Computed values

With rev-vdW-DF2, we obtain for CF2 on the TiN(111) surface passivated by 1 ML of oxygen in the next nitrogen lattice sites, a third of it O-H groups and the rest bare O (coverage 1.08 per nm², intact) (remark: an idealized termination; at best metastable, as a reacted form is lower in r2SCAN+rVV10) a shortest C(adsorbate)-Ti(surface) bond length of 2.15 angstrom.